DFT results

* Au1 Ga1 Zr1(10-10) surface (P-6m2), a half-occupied layer of Au termination above Ga and, on the other side, a half-occupied layer of Au termination above Zr: r2SCAN meta-GGA avg. surface energy γs 1.89 J m-2, isotropic part of the mean tensile surface stress 2.4 N/m
* Ca2 Ge2 Sn1(110) surface (P4/mbm), Ca termination above 2 Sn and, on the other side, Ge termination above Ca2Ge2: r2SCAN meta-GGA avg. surface energy γs 0.69 J m-2, isotropic part of the mean tensile surface stress 0.9 N/m
* Ag1 Li2 Sb1(331) surface (F-43m), a half-occupied layer of Li termination above Li and Sb and, on the other side, a half-occupied layer of Li termination above Ag: r2SCAN meta-GGA avg. surface energy γs 0.53 J m-2, unoccupied surface-state position below the conduction band edge 0.21 eV, isotropic part of the mean tensile surface stress 0.3 N/m
* Ba3 Nb6 O26 Si4(0001) surface (P-62m), Ba3O3 termination above 6 O and, on the other side, 6 O termination above 3 Nb: r2SCAN meta-GGA avg. surface energy γs 1.06 J m-2, energy of occupied surface states above the valence band maximum 1.36 eV, isotropic part of the mean tensile surface stress 1.3 N/m
* Ru2Si3 (Pbcn), (100) surface, ending in half a plane of Si over Si and Ru and, on the other side, ending in half a plane of Si over Si and 2 Ru: r2SCAN meta-GGA avg. surface energy γs 2.30 J m-2, isotropic part of the mean tensile surface stress 1.2 N/m
* LaCrSb3 (lanthanum chromium triantimonide) (Pbcm), (010)-oriented surface, Sb termination above a half-occupied layer of La2Sb2 and 2 Cr and, on the other side, Sb termination above a half-occupied layer of La2Sb2 and 2 Sb: r2SCAN+rVV10 avg. surface energy γs 1.00 J m-2, isotropic part of the mean tensile surface stress 0.7 N/m
* Hf1 Se1(10-11) surface (P-6m2), Se termination above Hf and, on the other side, Hf termination above Se: r2SCAN meta-GGA avg. surface energy γs 1.45 J m-2, isotropic part of the mean tensile surface stress 1.5 N/m
* SrGa2Te4 (Cccm), (001) surface, ending in half a plane of Sr over Te: r2SCAN+rVV10 avg. surface energy γs 0.51 J m-2, energy of occupied surface states above the valence band maximum 0.18 eV, isotropic part of the mean tensile surface stress -0.1 N/m
* ordered Sr0.75Ca0.25CuO2(010) surface (Pmmm), Sr3CaO4 termination above Cu4O4 and, on the other side, Cu4O4 termination above Sr3CaO4: r2SCAN meta-GGA avg. surface energy γs 1.20 J m-2, isotropic part of the mean tensile surface stress 2.4 N/m
* Au5 Ca1(111) surface (F-43m), Au termination above Au and Ca and, on the other side, 3 Au termination above Ca: r2SCAN meta-GGA avg. surface energy γs 0.85 J m-2, isotropic part of the mean tensile surface stress 1.6 N/m
* Ge3 Sm2 Zn6(11-21) surface (P-62m), Zn termination above Ge and, on the other side, 4 Zn termination above Zn: r2SCAN meta-GGA avg. surface energy γs 1.01 J m-2, isotropic part of the mean tensile surface stress 1.0 N/m
* IrO3 (iridium(VI) oxide) (R-3c), (10-10)-oriented surface, 0.5 O (out of IrO3) termination above a half-occupied layer of IrO3 and IrO3 and, on the other side, a half-occupied layer of IrO3 termination above IrO2.5 (out of IrO3) and IrO3: r2SCAN meta-GGA avg. surface energy γs 1.31 J m-2, isotropic part of the mean tensile surface stress -1.1 N/m
* N5 Zr8(001) surface (P-4m2), Zr termination above 2 N and, on the other side, ZrN termination above Zr: r2SCAN meta-GGA avg. surface energy γs 1.66 J m-2, isotropic part of the mean tensile surface stress 4.5 N/m
* Al4 Nd1 Ni1(010) surface (Cmcm), 2 Al termination above Al and, on the other side, Al termination above Nd: r2SCAN meta-GGA avg. surface energy γs 1.42 J m-2, isotropic part of the mean tensile surface stress 0.3 N/m
* Al1 N8 Ta7(311) surface (Fm-3m), 2 N (out of 3 N) termination above AlTa (out of AlTa3) and 3 N and, on the other side, 2 Ta (out of AlTa3) termination above N (out of 3 N) and N: r2SCAN meta-GGA avg. surface energy γs 1.67 J m-2, isotropic part of the mean tensile surface stress 3.3 N/m
* A15 triniobium germanide(110) surface, a half-occupied layer of Ge termination above Nb: r2SCAN meta-GGA avg. surface energy γs 2.11 J m-2, isotropic part of the mean tensile surface stress 2.4 N/m
* NbAs (niobium monoarsenide) (I4_1md), (101)-oriented surface, a half-occupied layer of As termination above Nb and, on the other side, a half-occupied layer of As termination above As and Nb: r2SCAN meta-GGA avg. surface energy γs 2.21 J m-2, isotropic part of the mean tensile surface stress 1.5 N/m
* C1 Cr1 Ge1 Mn2(001) surface (I4/mcm), C termination above 2 Mn and, on the other side, CrGe termination above 2 Mn: r2SCAN meta-GGA avg. surface energy γs 1.61 J m-2, isotropic part of the mean tensile surface stress -0.1 N/m
* Ag1 Ga1 Se4 Zn2(010) surface (Pm), ZnGaSe2 termination above AgZnSe2 and, on the other side, AgZnSe2 termination above ZnGaSe2: r2SCAN meta-GGA avg. surface energy γs 0.32 J m-2, isotropic part of the mean tensile surface stress 0.5 N/m
* Co1 Ga1 Hf1(11-20) surface (P-62m), a half-occupied layer of Ga termination above 2 Hf and, on the other side, a half-occupied layer of Ga termination above 2 Ga: r2SCAN meta-GGA avg. surface energy γs 2.23 J m-2, isotropic part of the mean tensile surface stress 1.6 N/m
* CuAlSeS (I212121), (011) surface, ending in Se over Al and, on the other side, ending in Cu over S: r2SCAN meta-GGA avg. surface energy γs 0.55 J m-2, isotropic part of the mean tensile surface stress -0.2 N/m
* Al1 C2 V3(0001) surface (P6_3/mmc), Al termination above V and, on the other side, V termination above C: r2SCAN meta-GGA avg. surface energy γs 2.42 J m-2, isotropic part of the mean tensile surface stress 0.4 N/m
* Ge3 La1 V1(10-11) surface (P6_3/mmc), 2 Ge termination above V and, on the other side, Ge termination above La: r2SCAN meta-GGA avg. surface energy γs 1.30 J m-2, isotropic part of the mean tensile surface stress 1.1 N/m
* Ag8 Al4 La1(101) surface (I4/mmm), a half-occupied layer of Ag termination above Ag and Ag2Al2 and, on the other side, a half-occupied layer of Ag termination above LaAg2Al2: r2SCAN meta-GGA avg. surface energy γs 1.11 J m-2, isotropic part of the mean tensile surface stress 0.9 N/m